First-principles data

Task: estimate the r2SCAN meta-GGA result for WMo5Nb4Ta2 (space group I4/mmm).
Answer: density ρ 11.59 g/cm³, average nearest-neighbor distance ⟨dNN⟩ 2.783 angstrom, unit cell dimension a 4.549 angstrom, c lattice constant 19.34 angstrom, average distance d_avg from Mo to the 8 nearest atoms 2.787 angstrom and average distance d_avg from W to the 8 nearest atoms 2.792 angstrom

Q: What does r2SCAN meta-GGA give for ScCsTe2 (space group C2/c)?
A: The density ρ is 3.878 g/cm³, the average nearest-neighbor distance ⟨dNN⟩ is 3.108 angstrom, the unit cell dimension a is 8.620 angstrom, the b-axis length is 13.53 angstrom, the c lattice constant is 7.008 angstrom and the conventional unit cell angle β is 114.8 degrees.

Task: estimate the r2SCAN meta-GGA result for CuMoV2 (space group Fm-3m).
Answer: density ρ 8.055 g/cm³, average nearest-neighbor distance ⟨dNN⟩ 2.596 angstrom, unit cell dimension a 5.996 angstrom and average distance from the Cu site to its 8 nearest neighbors 2.596 angstrom

Q: What does r2SCAN meta-GGA give for ordered AuAlSTe0.5Se0.5 (space group P1)?
A: The density ρ is 6.032 g/cm³, the average nearest-neighbor distance ⟨dNN⟩ is 2.353 angstrom, the unit cell dimension a is 6.372 angstrom, the b-axis length is 6.394 angstrom, the c lattice constant is 6.572 angstrom and the average distance from the Au site to its 4 nearest neighbors is 2.752 angstrom.

Task: estimate the r2SCAN meta-GGA result for B5Bi2As2Sb (space group R3m).
Answer: density ρ 7.145 g/cm³, average nearest-neighbor distance ⟨dNN⟩ 2.169 angstrom, unit cell dimension a 3.653 angstrom, c lattice constant 44.87 angstrom and average distance from the Bi site to its 4 nearest neighbors 2.311 angstrom

Q: What does r2SCAN meta-GGA give for Nb6VZn (space group I4/mmm)?
A: The density ρ is 8.203 g/cm³, the average nearest-neighbor distance ⟨dNN⟩ is 2.787 angstrom, the unit cell dimension a is 4.629 angstrom, the c lattice constant is 12.73 angstrom and the average distance from the V site to its 8 nearest neighbors is 2.786 angstrom.

Task: estimate the DFT (PBEsol) result for Zn4Ni3Rh (space group P4/mmm).
Answer: density ρ 9.410 g/cm³, average nearest-neighbor distance ⟨dNN⟩ 2.480 angstrom, unit cell dimension a 4.069 angstrom, c lattice constant 5.761 angstrom and average distance from the Ni site to its 8 nearest neighbors 2.484 angstrom

Q: What does r2SCAN meta-GGA give for AuWTi (space group P-3m1)?
A: The density ρ is 14.58 g/cm³, the average nearest-neighbor distance ⟨dNN⟩ is 2.717 angstrom, the unit cell dimension a is 4.427 angstrom, the c lattice constant is 5.752 angstrom and the average distance from the W site to its 14 nearest neighbors is 2.924 angstrom.

Task: estimate the r2SCAN meta-GGA result for ordered In0.75Ga0.25P (space group P-43m).
Answer: density ρ 4.598 g/cm³, average nearest-neighbor distance ⟨dNN⟩ 2.453 angstrom, unit cell dimension a 5.792 angstrom and average distance from the P site to its 4 nearest neighbors 2.510 angstrom

Q: What does r2SCAN meta-GGA give for Rb2KIrO6 (space group Fm-3m)?
A: The density ρ is 4.759 g/cm³, the average nearest-neighbor distance ⟨dNN⟩ is 2.183 angstrom, the unit cell dimension a is 8.860 angstrom and the average distance from the K site to its 6 nearest neighbors is 2.582 angstrom.

Q: What does DFT (PBEsol) give for GaPdAg (space group P-6m2)?
A: The density ρ is 10.17 g/cm³, the average nearest-neighbor distance ⟨dNN⟩ is 2.613 angstrom, the unit cell dimension a is 4.300 angstrom, the c lattice constant is 2.896 angstrom and the average distance from the Ag site to its 14 nearest neighbors is 2.877 angstrom.

Task: estimate the DFT (PBEsol) result for Zn (space group R-3m).
Answer: density ρ 7.570 g/cm³, average nearest-neighbor distance ⟨dNN⟩ 2.601 angstrom, unit cell dimension a 2.601 angstrom, c lattice constant 7.343 angstrom and average distance from the Zn site to its 12 nearest neighbors 2.736 angstrom
Measurements on Zn (hcp, P63/mmc) find a density of 7.14 g/cm³ (293 K).

Task: estimate the r2SCAN meta-GGA result for PtRu2Sc3 (space group Cmmm).
Answer: density ρ 8.859 g/cm³, average nearest-neighbor distance ⟨dNN⟩ 2.755 angstrom, unit cell dimension a 4.536 angstrom, b-axis length 13.52 angstrom, c lattice constant 3.254 angstrom and average distance from the Pt site to its 8 nearest neighbors 2.810 angstrom

Task: estimate the r2SCAN meta-GGA result for Li2GeSTe2 (space group P3m1).
Answer: density ρ 4.725 g/cm³, average nearest-neighbor distance ⟨dNN⟩ 2.748 angstrom, unit cell dimension a 3.720 angstrom, c lattice constant 10.96 angstrom and average distance from the Li site to its 6 nearest neighbors 2.873 angstrom

Q: What does r2SCAN meta-GGA give for AgLi3Ru2Sc6 (space group I4mm)?
A: The density ρ is 4.267 g/cm³, the average nearest-neighbor distance ⟨dNN⟩ is 2.865 angstrom, the unit cell dimension a is 4.621 angstrom, the c lattice constant is 21.89 angstrom, the average distance d_avg from Ag to the 14 nearest atoms is 3.147 angstrom and the average distance d_avg from Li to the 14 nearest atoms is 3.223 angstrom.

Q: What does r²SCAN+D3(BJ) give for TeO2 (space group Pmc2_1)?
A: The density ρ is 5.751 g/cm³, the average nearest-neighbor distance ⟨dNN⟩ is 1.875 angstrom, the unit cell dimension a is 5.329 angstrom, the b-axis length is 4.405 angstrom, the c lattice constant is 15.71 angstrom and the average distance from the Te site to its 3 nearest neighbors is 1.909 angstrom.
As measured, TeO2 (P41212) has a density of 6.02 g/cm³ (298 K).